## adsorbate-free Cu(111), surface Cu atom (bonded to 9 Cu, and to C of the adsorbate; level with the adsorbate-free surface's top heavy atom; one of 3 alike) beside intact adsorbed CN, areal coverage of 1.14 per square nanometer
r²SCAN on r²SCAN+rVV10 geometries results
Bader charge of Cu (ground state): 0.14 e
Bader charge of Cu (with the core hole, counting its charge): 0.62 e
range of the initial-state Cu 2p3/2 shifts over the like atoms (highest less lowest): 0.14 eV